Computed values

Formula, System, Method, Remark, Result
CCHCCHC on Ru(10-11), -, rev-vdW-DF2, this method missed its lab check, "E_f (vs. CH4(g), H2(g)) 4.54 eV"
N on O's site in amorphous InGaZnO4, "at an O site originally bonded to Ga at 1.89 Å, Zn at 1.95 Å, In at 2.12 Å, Fermi level at the conduction band minimum, against ½N2 and ½O2", HSE06, "a learned potential made the glass; not checked against measurements, and a related check on crystals missed; one site in one model", "defect formation energy, q = -1 3.83 eV"
CC(O)CHCO on Mo(111), -, rev-vdW-DF2, this method missed its lab check, E_f [CH4(g)/H2O(g)/H2(g) reference] 3.07 eV
CH2OH on Cl-precovered Rh(111) (7.0 Cl/nm²), surface cell area 1.01 nm², optB88-vdW//rev-vdW-DF2, the same calculation in rev-vdW-DF2 missed its lab check on clean surfaces, E_f [CH4(g)/H2O(g)/H2(g) reference] 1.33 eV; change in adsorption energy relative to the clean surface (positive = weaker binding) 0.46 eV
CCHCH(O)CHC adsorbed on Ir(111), -, RPBE//rev-vdW-DF2, the same calculation in rev-vdW-DF2 missed its lab check, E_f [CH4(g)/H2O(g)/H2(g) reference] 7.65 eV
"cyclo[CH(SiI)CHCHCHCH]/MoSi2(10-11) (hexagonal, Si termination)", -, optB88-vdW//rev-vdW-DF2, the same calculation in rev-vdW-DF2 missed its lab check, formation energy w.r.t. HI(g) + SiH4(g) + CH4(g) + H2(g) 3.20 eV
cyclo[CH2CH2CH2CH2CH2CH] adsorbed on Al-terminated γ-TiAl(110), -, RPBE//rev-vdW-DF2, the same calculation in rev-vdW-DF2 missed its lab check, "E_f (vs. CH4(g), H2(g)) 5.71 eV"
peroxy linkage formed by self-trapped holes (charge state +2) in an amorphous oxide of In and Zn in the atomic ratio 1:2, "on atoms within a few Å of an O site at the top of the valence band, originally bonded to Zn at 1.92 Å, Zn at 1.94 Å, In at 2.09 Å, Zn at 2.10 Å, Fermi level at the conduction band minimum, against the perfect film", HISS, "a learned potential made the glass; not checked against measurements, and a related check on crystals missed; one site in one model", "defect formation energy, q = +2 3.72 eV"
interstitial H in amorphous Ga-Zn oxide (Ga:Zn = 1:2), "mean over sites, Fermi level at the conduction band minimum, against ½H2", DD-PBE0, "a learned potential made the glass; not checked against measurements; some of its traps are shallow in r2SCAN, and may ionise in a larger cell", "defect formation energy, q = -1 -0.11 eV"
CHCHCHCC adsorbed on the (111) face of NiSi terminated by both nickel and silicon and already bearing 13.0 silicon adatoms per square nanometer, surface cell area 1.16 nm², RPBE//rev-vdW-DF2, the same calculation in rev-vdW-DF2 missed its lab check on clean surfaces, "E_f (vs. CH4(g), H2(g)) 8.02 eV; change in adsorption energy relative to the clean surface (positive = weaker binding) 0.45 eV"
Sc(acac) adsorbed on Al/Sc-terminated Al3Sc(111), acac: acetylacetonate, RPBE//rev-vdW-DF2, the same calculation in rev-vdW-DF2 missed its lab check, "formation energy taking Sc(s), CH4(g), H2O(g) and H2(g) as the reference states 3.52 eV"
near-interface carbon interstitial in SiO2/4H-SiC(11-20), "0.9 Å into the amorphous SiO2 from interface 1, bonded to 1 C + 2 Si at charge +2, bonded to 1 C + 2 Si at charge -2, Fermi level at the VBM of 4H-SiC, against graphite", HSE06, one site in one model; includes a wider rearrangement of the stack; not checked against measurements, formation energy (q = 0) 4.19 eV